Computed values

Crystal, System, Theory, Remark, Indium-115 quadrupolar coupling C_Q [MHz]
amorphous InGaZnO4 (cooled at 3 K/ps), "In atom (bonded to 4 O; 2.58 Å from the defect) at interstitial H (charge -1; as a hydroxyl; nearest metals Ga at 2.5 Å, Zn at 2.5 Å, In at 2.6 Å, In at 2.6 Å and Zn at 3.3 Å)", HSE06 on r²SCAN geometries, "such values missed their lab check, which had only other elements; a learned potential made the glass; it may ionize in a larger cell; metals trap two of the electrons, and in HSE06 such forms are almost never as stable as charge +1", -173